DFT results

β′-CuZn | PBE | density of states within about 0.2 eV of the Fermi level 0.252 states/eV per atom | mean Fermi velocity 12.85 10⁵ m/s
CoMnPt₆ in No. 123 | LDA | density of states within about 0.2 eV of the Fermi level 1.368 states/eV per atom | spin polarisation near the Fermi level -26.93 % | largest spin moment on one atom 3.544 μB